DFT results

r²SCAN run on SnBa2Te3 [C2/c], +1.5% equibiaxial strain in (001) finished: volume per atom = 42 Å³ per atom
r²SCAN run on V2Ti2C3 [C2/m] finished: calculated energy gap = 0.0 eV
HSE run on Ba3AlO4F [I4/mcm] finished: calculated smallest valence-to-conduction band gap at the same k-point = 5.520 eV
GGA-PBEsol run on CsGaCl3 [Pm-3m] finished: volume per atom = 26 Å³ per atom